Ca, (0001) film, about 13 Å thick, with Cd for the outermost Ca; DFT (LDA); work function 3.80 eV
PtCeSi (100) surface in I41md, 8.1 Å thick; DFT-PBEsol; work function 3.65 eV
MnLa2MgC in P4/mmm; DFT-r2SCAN; density of states within about 0.4 eV of the Fermi level 0.668 states/eV per atom; spin polarisation near the Fermi level 7.16 %; largest spin moment on one atom 3.061 μB
InFeZr2 in P4/mmm; DFT (LDA); net moment 0.13 μB/atom
CuInTe2 in R3m; DFT (LDA); density of states within about 0.4 eV of the Fermi level 0.185 states/eV per atom
WV2 in C2/m; DFT-HSE06; volume 14.0 Å³/atom
FeCo4Ni in P3m1, (11-20) surface, 6.1 Å film; DFT-HSE06 (remark: doubtful: the run may have ended in a false, metastable or unconverged electronic or spin state); largest spin moment on one atom 3.325 μB
La2PdAu3Ge4 in P4mm; HSE12s; density of states within about 0.4 eV of the Fermi level 0.326 states/eV per atom